| formula | symmetry | method | result | experiment |
|---|---|---|---|---|
| Na₄Sn₂Se₃STe₂ | No. 1 | DFT (PBEsol) | volumetric mass density 3.511 g/cm^3; average nearest-neighbour interatomic distance 2.606 angstrom; cell length a 7.310 angstrom; lattice constant b 7.848 angstrom; unit-cell parameter c 7.935 angstrom; average distance from the Na site to its 4 nearest neighbors 2.909 angstrom | - |
| AgCN | P6mm | HSE06+D3 | volumetric mass density 3.692 g/cm^3; average nearest-neighbour interatomic distance 1.441 angstrom; cell length a 3.658 angstrom; unit-cell parameter c 5.197 angstrom; average distance from the Ag site to its 2 nearest neighbors 2.021 angstrom | AgCN (R3m): density = 3950 kg/m³ (298 K) |
| V₃Re | No. 225 | r2SCAN meta-GGA | volumetric mass density 10.44 g/cm^3; average nearest-neighbour interatomic distance 2.597 angstrom; cell length a 5.997 angstrom; average distance from the Re site to its 8 nearest neighbors 2.597 angstrom | - |
| Ba3CaSbTe2Cl | Immm | HSE06 hybrid DFT | volumetric mass density 4.517 g/cm^3; average nearest-neighbour interatomic distance 3.306 angstrom; cell length a 6.766 angstrom; lattice constant b 6.956 angstrom; unit-cell parameter c 13.51 angstrom; average distance from Ba to its 6 nearest neighbors 3.434 angstrom | - |
| NaSnGaF₆ | No. 143 | rVV10 | volumetric mass density 4.448 g/cm^3; average nearest-neighbour interatomic distance 2.042 angstrom; cell length a 5.627 angstrom; unit-cell parameter c 4.431 angstrom; average distance from the Na site to its 6 nearest neighbors 2.415 angstrom | - |
| Na₂CdI₄ | No. 121 | HSE06 hybrid DFT | volumetric mass density 3.234 g/cm^3; average nearest-neighbour interatomic distance 2.892 angstrom; cell length a 7.485 angstrom; average distance from the Na site to its 4 nearest neighbors 3.096 angstrom | - |
| FePbF₆ | No. 148 | DFT (PBEsol) | volumetric mass density 4.205 g/cm^3; average nearest-neighbour interatomic distance 1.916 angstrom; cell length a 5.950 angstrom; unit-cell parameter c 14.57 angstrom; average distance from the Fe site to its 6 nearest neighbors 1.853 angstrom | - |
| Mo₂CSi | No. 194 | r2SCAN meta-GGA | volumetric mass density 7.520 g/cm^3; average nearest-neighbour interatomic distance 2.253 angstrom; cell length a 3.104 angstrom; unit-cell parameter c 12.28 angstrom; average distance from the Mo site to its 3 nearest neighbors 2.128 angstrom | - |
| CsCuGe₂ | No. 131 | HSE06 hybrid DFT | volumetric mass density 2.685 g/cm^3; average nearest-neighbour interatomic distance 2.696 angstrom; cell length a 6.664 angstrom; unit-cell parameter c 9.517 angstrom; mean radius of the first coordination shell around the germanium site 2.147 angstrom | - |
| In₂SnS | No. 122 | r2SCAN meta-GGA | volumetric mass density 5.085 g/cm^3; average nearest-neighbour interatomic distance 2.694 angstrom; cell length a 6.233 angstrom; unit-cell parameter c 12.79 angstrom; average distance from the S site to its 4 nearest neighbors 2.665 angstrom | - |
| La3InS | Pm-3m | r2SCAN meta-GGA | volumetric mass density 5.594 g/cm^3; average nearest-neighbour interatomic distance 2.983 angstrom; cell length a 5.510 angstrom; average distance from the In site to its 12 nearest neighbors 3.896 angstrom | - |
| AuSbO₄ | No. 15 | r2SCAN meta-GGA | volumetric mass density 6.422 g/cm^3; average nearest-neighbour interatomic distance 1.967 angstrom; cell length a 8.712 angstrom; lattice constant b 7.016 angstrom; unit-cell parameter c 6.490 angstrom; angle β between the conventional lattice vectors a and c 93.69 ° | - |